Calculated properties

| Formula | Symmetry | Case | Functional | Shortest Co–N bond length, q = +2 [Å] | Shortest Co–N bond length, q = +1 [Å] |
|---|---|---|---|---|---|
| monoclinic Al7InN8 | Cm, #8 | Co(i) center, an ordered alloy | DD-RSH-CAM | 1.99 | 2.11 |